Computed values

- an extra Ge atom in amorphous ZrO2, charge 0, mean over cells' lowest sites: DFT (r2SCAN) (remark: a learned potential made the glass; charge or spin leaves the guest in some cells) Bader charge of Ge 0.77 e, net spin moment 0.0 μB
- Ge on Ni's site in amorphous Ni50Ta50, mean over sites: DFT (r2SCAN) (remark: a learned potential made the glass) Bader charge of Ge -0.69 e, Bader volume of Ge 15.6 Å³, magnetic moment of Ge 0 μB, distance from Ge to its nearest atom 2.31 Å
- H–Ge(100)(2×1) with one Ge–H bond per dimer atom, surface Ge atom (bonded to 3 Ge, and to Mg of the adsorbate; 0.1 Å above the adsorbate-free surface's top heavy atom) beside the adsorbed product of the step Ge-H* + MgCp2 → Ge-Mg(C5H5)* + CpH, surface coverage 0.78 nm⁻²: r2SCAN on r2SCAN+rVV10 geometries (remark: the product may have lower forms) Bader charge of Ge (ground state) -0.53 e, Bader charge of Ge (with the core hole, counting its charge) -0.74 e
- RhSi (Pnma, No. 62), vacancy-mediated Ge diffusion, substitutional on the Si site, paired with a Si vacancy, b < a < c setting: DFT (r2SCAN) Bader charge of Ge (at the transition state) 0.37 e, magnetic moment of Ge (at the transition state) 0 μB, relaxation volume (at the transition state) -0.4 Å³, shortest Ge-Rh distance (at the transition state) 2.29 Å, shortest Ge-Si distance (at the transition state) 2.53 Å
- an extra Ge atom in amorphous W50Si20N30, relaxed from the largest voids, mean over sites: DFT (r2SCAN) (remark: a learned potential made the glass) Bader charge of Ge (at rest) -0.14 e, Bader volume of Ge (at rest) 15.5 Å³, magnetic moment of Ge (at rest) 0 μB, distance from Ge to its nearest atom (at rest) 2.38 Å
- bare Si0.5Ge0.5(100), with buckled dimers (p(2×2)), surface Ge atom (bonded to 3 Si, and to Ta of the adsorbate; 0.4 Å below the adsorbate-free surface's top heavy atom) beside intact adsorbed TaCl5, coverage 0.82 per nm²: r2SCAN on r2SCAN+rVV10 geometries (remark: one random arrangement of the alloy; partly dissociated, with a bond stretched by over 18%) Bader charge of Ge (ground state) -0.34 e, Bader charge of Ge (with the core hole, counting its charge) -0.97 e
- hexagonal La2O3 (P-3m1), Ge on La's site next to Zr on La's site, charge -2, atom: Ge with 3 O at 1.99 to 2.58 Å and 1 La at 3.19 Å, part of the defect: DFT (r2SCAN) Bader charge of Ge (ground state) 0.25 e
- Ni2Al3 (P-3m1), Ge on Al's site, the lowest of the inequivalent sites: DFT (r2SCAN) Bader charge of Ge -0.38 e, magnetic moment of Ge 0 μB, relaxation volume -0.7 Å³, shortest Ge-Ni distance 2.40 Å, shortest Ge-Al distance 2.74 Å
- clean Cu(111), Ge atom (bonded to 4 N) of intact adsorbed Ge(NMe2)4, surface coverage 1.14 nm⁻²: r2SCAN on r2SCAN+rVV10 geometries Bader charge of Ge (ground state) 2.08 e
- Ta2N (P-31m), Ge migration by the vacancy mechanism, on Ta's site, paired with a vacancy of Ta: DFT (r2SCAN) Bader charge of Ge (in the lowest state) -0.34 e, magnetic moment of Ge (in the lowest state) 0 μB, relaxation volume (in the lowest state) -2.1 Å³, shortest Ge-Ta distance (in the lowest state) 2.62 Å, shortest Ge-N distance (in the lowest state) 2.78 Å
- Ti₃SiC₂ (P6₃/mmc, No. 194), Ge-on-C substitution (GeC): DFT (r2SCAN) Bader charge of Ge -1.22 e, magnetic moment of Ge 0 μB, relaxation volume 14.6 Å³, shortest Ge-Ti distance 2.31 Å
- Mo2C (Pbcn), Ge migration by the vacancy mechanism, on Mo's site, paired with a vacancy of Mo, axes a < c < b: DFT (r2SCAN) Bader charge of Ge (in the lowest state) 0.33 e, magnetic moment of Ge (in the lowest state) 0 μB, relaxation volume (in the lowest state) -1.8 Å³, shortest Ge-C distance (in the lowest state) 2.02 Å, shortest Ge-Mo distance (in the lowest state) 2.47 Å
- atomic Ge incorporated interstitially in a-C:H ([H] = 36 at.%), charge state +1, ground-state site in each structural model, averaged over models: DFT (r2SCAN) (remark: the glass is a bond-switching model; charge or spin leaves the guest in some cells) Bader charge of Ge 0.78 e, net spin moment 1 μB